Calculated properties

At the HSE12s level, a HgZnS2(010) slab [Pna21] (film thickness 11.9 Å) shows a valence band maximum below the vacuum level of 6.58 eV. At the DFT-r2SCAN level, a neutral Hf-on-Mn antisite (Hf_Mn) in Hf2Mn3Ga [R-3m] (24 atoms per supercell, pure elements as reference) shows an E_f of 0.81 eV.